Simulation summary

[DFT (PBE)] Ba2LaCu2TaO8 in P4/mmm, F substituting for O (2-fold site), 1 in 16: unit-cell parameter a = 4.023 Å, unit cell dimension c = 12.54 Å, average bond length at the dopant site (2 nearest neighbors) = 2.135 Å, change in average atomic volume = 3.113 %